DFT results

When monoclinic HgCd₃SeTe₃ (Cm, No. 8) is calculated with GGA-PBEsol, the atomic volume is 32.7 A^3/atom.
When tetragonal CsRbPtH₄ (I4̄m2, No. 119) is calculated with HSE (remark: doubtful), the hole effective mass m_h* harmonically averaged over directions is 7.157 m₀.